Calculated properties

According to rVV10, trigonal Ti4SnS5Se5 (P3m1) has a wavenumber of the lowest-lying optical phonon at the Brillouin zone centre (negative if imaginary) of 15.02 cm-1. At the HISS level, rhombohedral MgHg6Te7 (R3m) shows a theoretical energy band gap of 0.49 eV.